Computed values

According to r2SCAN meta-GGA, Hf replacing C (Hf_C) in 3C-CSi (F-43m, no. 216) (charge-neutral defect, Hf relaxed from the lattice site to an interstitial-like position next to a vacancy) has a displacement of Hf from the lattice site of 1.05 Å.
According to r2SCAN meta-GGA, an ordered alloy with Y substituting for 1 of 8 Ga atoms in AsGa (F-43m, no. 216) (neutral Ga7YAs8 supercell, space group F-43m, uniaxial tension along [111], all other stress components relaxed) has a transverse strain (perpendicular to the load and to [1-10], at 1% tensile strain) of -0.3 %, a transverse strain (perpendicular to the load and to [1-10], at 2.5% tensile strain) of -0.6 %, a transverse strain (perpendicular to the load and to [1-10], at 5% tensile strain) of -1.2 %, a transverse strain (perpendicular to the load and to [1-10], at 7.5% tensile strain) of -1.7 %, a transverse strain (perpendicular to the load and to [1-10], at 10% tensile strain) of -2.1 % and a transverse strain (perpendicular to the load and to [1-10], at 12.5% tensile strain) of -2.5 %.
According to rev-vdW-DF2, the reaction C6H6* → cyclo[CCHCHCHCHCH]* + H* on Al-terminated Al3Ti(110) has a C-H distance in the transition state (breaking bond) of 1.62 Å, a magnitude of the transition state's imaginary frequency (rigid slab) of 863 cm-1, a net Bader charge on the adsorbate in the transition state of -1.54 e and a zero-point correction to the forward barrier of -0.25 eV.
At the LAK on r2SCAN geometries level, an H atom (neighbours Ga at 1.69 Å (which has 3 O), Zn at 1.74 Å (3 O); nearest O at 2.56 and 2.65 Å) at interstitial H (charge -1; as H on metal; nearest metals Ga at 1.7 Å, Zn at 1.7 Å, Ga at 3.0 Å, In at 3.3 Å and Ga at 3.4 Å) in a-InGaZnO4 (remark: such values missed their lab check, which had only other elements; a learned potential made the glass; the structure isn't a minimum in HSE06; usually not the lowest form at this charge) shows a quadrupole coupling C_Q of ²H of 0.063 MHz and a field-gradient asymmetry η of 0.38.
According to rev-vdW-DF2, CH3 adlayer on the Al-terminated Al3Ta (110) facet (surface cell area 1.4 nm²) (remark: not checked against measurements; the surface itself rearranges; may be far too high, as forms that rebuild the surface were set aside) has a mean adsorption energy per adsorbate (negative if bound) (12.9 per nm²) of -1.44 eV.
According to HSE06 hybrid DFT, a H interstitial (H_i) in AlN (spin state with total moment 0 μB for defect charge +1 and 1 μB for defect charge 0, metastable form of the defect at charge 0) (remark: one charge is never the lowest (negative U)) has a transition level above valence band (+1/0) of 5.04 eV and a transition level below conduction band (+1/0) of 0.55 eV.
According to r2SCAN+rVV10, one NO molecule in SiO2 (amorphous) (at one cell's bottleneck, in a ring of 9 Si and 9 O atoms, centred 2.25 Å from the nearest atom of the undisturbed glass, closest contact O to O 2.51 Å, at the transition state) (remark: a learned potential made the glass; the search can miss sites where the gas takes an electron or reacts) has a harmonic wavenumber of the guest with the glass held still (highest mode) of 1980 cm-1, a harmonic wavenumber of the guest with the glass held still (2nd highest mode) of 290 cm-1, a harmonic wavenumber of the guest with the glass held still (3rd highest mode) of 250 cm-1, a harmonic wavenumber of the guest with the glass held still (4th highest mode) of 140 cm-1 and a harmonic wavenumber of the guest with the glass held still (5th highest mode) of 100 cm-1.
At the r2SCAN+rVV10 level, the α-PbO2-type polymorph of TiO2 with 1 V-for-Ti and 1 N-for-O substitutions in 8 f.u. (lowest-energy configuration found, zero stress, space group P1) (remark: not checked against measurements; the α-PbO2-type cell's phonons weren't tested) shows a shortest lattice constant of 4.523 Å, a middle lattice constant of 4.871 Å, a longest lattice constant of 5.511 Å, a volume per formula unit of 30.35 Å³ and a largest displacement from an ideal site of 0.14 Å.
According to PBE0-D3(BJ)//ωB97X-D3(BJ), the gas-phase dissociative electron attachment e⁻ + InBr3(OMe2) → InBr2(OMe2)⁻ + Br (remark: not checked against measurements) has a thermochemical threshold energy at 0 K of 0.54 eV.
According to HSE06 hybrid DFT, Pr-doped polar orthorhombic HfO2 (Pca2₁) with Pr on 12.5% of cation sites and charge-compensating vacancies on 3.12% of O sites (stress-free, one Hf28Pr4O62 SQS, monodomain, 1 = long axis, 3 = polarization direction with fluorite as the nonpolar reference) (remark: not checked against measurements; the polar phase is strongly distorted) has an elastic constant C44 of 76 GPa, an elastic constant C55 of 58 GPa and an elastic constant C66 of 82 GPa.
At the r2SCAN meta-GGA level, (Mg, Ti)-codoped w-AlN with Mg on 16.7% and Ti on 16.7% of cation sites (film orientation (0001), +3% biaxial strain, Al32Mg8Ti8N48 simulation cell, one quasi-random structure) (remark: not checked against measurements) shows a static permittivity perpendicular to c (at fixed strain) of 9.94 and a static permittivity along c (at fixed strain) of 13.60.
According to HSE06 hybrid DFT, a B vacancy neighboring a H interstitial (V_B–H_i) in cubic AsB (lowest-energy structure taken separately for each charge) (remark: not checked against measurements) has a lowest principal value of the elastic dipole (positive if it expands the crystal) (charge -2, Fermi level at the valence band top) of 0.6 eV, a middle principal value of the elastic dipole (positive if it expands the crystal) (charge -2, Fermi level at the valence band top) of 3.0 eV and a highest principal value of the elastic dipole (positive if it expands the crystal) (charge -2, Fermi level at the valence band top) of 3.0 eV.